With HSE06@PBE, we obtain for YInF6 [P4/mmm] (-1.5% biaxial strain in the (110) plane) a theoretical bandgap energy of 6.9 eV.
Calculations on VMnAlC [P3m1] (P3m1 order with 33% unlike pairs) with DFT (PBE) yield an enthalpy of formation of -0.3 eV/atom.
Calculations on NbTiSiGe [Pmmm] (at 2.5 GPa) with DFT (PBE) yield an electronic density of states near the Fermi level (within about 0.2 eV) of 0.601 states/eV per atom and a mean Fermi speed of 4.631 10⁵ m/s.
Calculations on TiCo6Ge3Si3 [P6mm] with PET-OMat-S (machine-learned potential) yield an incompressibility of 184 GPa.
Calculations on HgSb3 [I4/mmm] with DFT (PBE) yield a V/N of 27 Å^3/atom.
Calculations on La3YO6 [Pm] (-1% biaxial strain in the (001) plane) with BLYP (remark: doubtful) yield a hole effective mass m_h* harmonically averaged over directions of 2.463 mₑ.
With GFN1-xTB (tight binding), we obtain for Al5As4Sb [R3m] (-0.8% uniaxial strain along [0001]) a V/N of 22 Å^3/atom.
With DFT (PBEsol), we obtain for NiCuSn2 [P-3m1] (on the lattice of AuCuSn2) a ⟨d_NN⟩ of 2.665 angstrom and a Ni-site bond length averaged over the 8 nearest neighbours of 2.689 angstrom.
With DFT (PBE), we obtain for Ni6AlSn2 [P-62m] a theoretical bandgap energy of 0.0 eV.
With revPBE+D3, we obtain for ordered Sn0.5Ge0.5O2 [Pmn21] an electron effective mass of 0.17 mₑ.
Calculations on TiTlAlAs2 [P-4m2] with PET-OMat-S (machine-learned potential) yield a lowest q = 0 optical phonon frequency ν_opt (minus sign if imaginary) of 38.02 cm⁻¹.
With Stillinger-Weber (force field), we obtain for HgZnSe2 [P3m1] (remark: without LO-TO splitting) an ω_max(Γ) of 317 cm⁻¹.
With DFT (PBEsol), we obtain for a nanosheet of Zr3S5Se an in-plane ⟨Y_2D⟩ of 73.37 N/m.
Calculations on TiAgCoAl [P4mm] with DFT (PBE) yield a bare c-axis plasma frequency ω_p,c of 3.326 eV, a direction-averaged ρλ of 11.28 10⁻¹⁶ Ω m², a basal-plane resistivity scaling figure of merit (ρ_0λ) of 9.265 10⁻¹⁶ Ω m² and a (ρλ)_c of 19.92 10⁻¹⁶ Ω m².
With PET-OMat-S (machine-learned potential), we obtain for Hf3Co3Ge2Si [P-6] a single-crystal elastic constant C44 of 113.6 GPa, a Poisson's ratio from the Hill-averaged bulk and shear moduli of 0.299, a longitudinal wave speed c_L in a polycrystal of 5.008 km s⁻¹, a transverse sound velocity v_t of the polycrystalline aggregate of 2.680 km s⁻¹ and a Debye temperature Θ_D from the average sound velocity of 361.6 K.
Calculations on Sc3Al2N5 [C2/m] (-0.75% uniaxial strain along [100]) with DFT (PBEsol) yield a distance from aluminum to the furthest atom in its first coordination sphere of 2.220 angstrom and an average transverse strain of 0.135 %.